Computed values

Ge₂Se₃ in R-3m, rhombohedral, Sb-for-Se substitution (Sb_Se) (6-fold site), 1 out of 21
functional: PET-OMat-S (machine-learned potential)
remark: doubtful: it includes the strain energy of another functional's geometry
ΔE_sub: 0.52 eV

ScInGaCrO6 in R3
functional: DFT (r2SCAN)
orientationally averaged effective hole mass (harmonic average): 4.249 m0
VRH shear modulus G: 89.27 GPa
aggregate Young's modulus Y (VRH): 233.9 GPa
elastic constant C11: 342.5 GPa
elastic constant C12: 169.2 GPa
elastic constant C13: 134.3 GPa

Zr₅TiC₆ in C2/m, monoclinic, (100) facet, 20.8 Å slab
functional: DFT-PBEsol
surface energy σ: 1.74 J/m2

CdHg₄Se₄Te in I-4m2, tetragonal, (100) facet, 8.8 Å slab
functional: vdW-DF-cx
electron affinity (EA): 4.74 eV

In₃Ga₂Al₃As₈ in P222, orthorhombic, neutral In vacancy (V_In) (site 2 of 3), 32-atom supercell
functional: hybrid DFT (HSE06)
calculated largest gap near EF: 1.018 eV
calculated E_LUMO − E_HOMO: 0.000 eV

Cd₃STe₂ in P3m1, trigonal, (11-20) facet, 11.1 Å slab
functional: hybrid DFT (HSE06)
E_vac − E_VBM: 5.88 eV

RhCu2In in P4/mmm, Ge substituting for In, 1 in 8
functional: DFT (r2SCAN)
ΔE_sub: 0.02 eV

U2Co3Si in P63/mmc
functional: PBEsol+SOC
net spin moment: 0.05 μB/atom